Computed values

Sc$_4$Ir$_7$Ge$_6$ in Im$\bar{3}$m, cubic; r2SCAN; mass density: 12.05 g/cc; E$_{hull}$ (compound itself excluded from the hull): -109 meV per atom; E$_{coh}$: 6.18 eV per atom; DOS at E$_F$: 0.38 per eV per atom
Bi3Po2Te2 in R-3m; r2SCAN+rVV10; ΔH$_f$: -0.13 eV per atom
CdZn$_2$(CN$_2$)$_3$ in F222, orthorhombic; r2SCAN+rVV10; net magnetic moment μ: 0.00 Bohr magnetons per atom
Sr4ThRh4Ge4H5F in I-4m2; r2SCAN; net magnetic moment μ: 0.02 Bohr magnetons per atom
MgBeTi$_2$V$_2$O$_8$ in Cmc2$_1$, orthorhombic; r2SCAN+U with independent particles and r2SCAN+U's gap, where absorption reaches 1 per μm; optical absorption edge taken at α = 1 μm⁻¹: 1.01 eV
RhBi$_2$ in P$\bar{1}$, triclinic; linear response in r2SCAN; λ$_e$-ph: 0.16
Be2GeSiP4 in I-4; evGW0; calculated E$_{gap}$: 1.89 eV
cubic BSb; HSEsol, of the electrons alone, at long wavelengths; linear birefringence: 0.000; refractive index n: 3.178
UV(BO3)2 in R-3, temperature: 300, grain: 50; Boltzmann equation in the hybrid HSE06 (remark: without scattering by spins); average lattice thermal conductivity at 300 K from the Boltzmann transport equation (HSE06): 8.03 W/m-K; HSE06 Boltzmann-transport lattice thermal conductivity κ$_l$ along the poorest-conducting direction at 300 K: 7.08 W/m-K; lattice thermal conductivity anisotropy ratio κ$_{max}$/κ$_{min}$ at 300 K (BTE, HSE06): 1.20; κ$_l$,avg (HSE06, T = 300 K, grain size 50 nm): 3.8 W/m-K
SnSiSe$_4$ in I$\bar{4}$, tetragonal; TASK; calculated E$_g$^dir − E$_g$ (TASK): 0.16 eV
TiTaRe$_2$ in R$\bar{3}$m, rhombohedral; r2SCAN, with independent particles; k (film, λ = 365 nm): 2.72; thin-film refractive index (n) at λ = 365 nm: 4.09
Rb$_2$Cu$_2$O$_3$ in Ima2, orthorhombic; r2SCAN+U; ΔH$_f$: -1.08 eV per atom
Cr2MoCN2 in P63/mmc; HSE06; calculated smallest direct gap: 0.43 eV
alpha-MoO$_3$ in Pnma, orthorhombic, (100) surface; r2SCAN+D4; valence band maximum below the vacuum level: 8.87 eV; vs lab value: MoO3 (Pnma): ionisation energy = 9.5 eV
Ba2Ca2Zn3As3F5 in P4/nmm, wavelength: 193; HSE06; 193 nm refractive index calculated with the HSE06 hybrid functional: 1.04; birefringence at 193 nm from the HSE06 band structure: 0.240
Ba$_2$CeO$_4$ in P$\bar{6}$2m, hexagonal; r2SCAN; K$_0$: 93 GPa
Lu$_3$BiMo$_2$O$_{12}$ in P2$_1$/c, monoclinic; r2SCAN+U; calculated smallest direct gap: 2.41 eV
In5Ta5O4(CN2)F20 in P4/nmm; HSE06; ΔH$_f$: -2.63 eV per atom
Rb$_3$As$_4$OBr$_2$Cl$_4$F$_7$ in P1, triclinic; HSE06; optical dielectric constant: 2.37; lowest optical phonon frequency ω$_{opt}$(Γ): 20 cm-1; highest zone-centre phonon wavenumber with the longitudinal-optical (LO) correction: 810 cm-1
Ga4Al2P4S3 in Cmc21; HSE06; net magnetic moment μ: 0.00 Bohr magnetons per atom
PX-phase PbTiO$_3$; r2SCANh; optical dielectric constant: 5.02; lowest optical phonon frequency ω$_{opt}$(Γ): 23 cm-1; highest zone-centre phonon wavenumber with the longitudinal-optical (LO) correction: 857 cm-1; vs lab value: PbTiO3 (P4mm): electronic permittivity = 6.25
Re$_8$RuOs in Amm2, orthorhombic; time-dependent LDA; energy of the dominant peak in the electron energy-loss spectrum from time-dependent DFT: 28.9 eV
MgBeMn$_2$Ga$_3$AlMo$_3$O$_{16}$ in P3m1, trigonal, temperature: 300; Boltzmann equation in r2SCAN; mean fractional phonon linewidth at T = 300 K from r²SCAN Boltzmann transport calculations: 1.37 %; relative coherence contribution to the lattice thermal conductivity at 300 K (BTE, r2SCAN): 4.26 %
KTlIn$_2$Te$_4$ in I422, tetragonal, temperature: 600, bands: hse06, carriers: electrons, doping: 19; strained cells' levels (r2SCAN, without spin-orbit coupling); electron deformation potential: 1.4 eV
Ta$_4$WRu in Cmmm, orthorhombic; r2SCAN; K$_0$: 247 GPa
ZrRhAs in F$\bar{4}$3m, cubic; r2SCAN; ΔH$_f$: -1.16 eV per atom
Fe$_9$Sn in P4/m, tetragonal, (121) surface; r2SCAN; work function Φ: 4.61 eV
Hf3TaV3C3Cl8 in P3m1; r2SCAN; maximum atomic magnetic moment μ$_{max}$: 2.38 Bohr magnetons; saturation magnetic polarisation J$_s$: 0.00 T; abs((N_↑ − N_↓)/(N_↑ + N_↓)) at E$_F$: 0.00 %; E(lowest non-FM order) − E(FM): -136 meV per magnetic atom
K$_3$CuO in Pm$\bar{3}$m, cubic; r2SCAN; static dielectric constant ε$_0$: 12.2
W$_3$Te$_2$S$_4$ in Fmm2, orthorhombic; r2SCAN+rVV10; ΔH$_f$: -0.62 eV per atom
SrC$_2$O$_2$N$_2$ in R3c, rhombohedral; r2SCANh; calculated smallest direct gap: 5.30 eV; calculated E$_g$^SOC: 5.28 eV; mass density: 3.34 g/cc; E$_{hull}$ (compound itself excluded from the hull): -6 meV per atom
Mg2ZrIr in Fm-3m; r2SCAN; ΔH$_f$: -0.15 eV per atom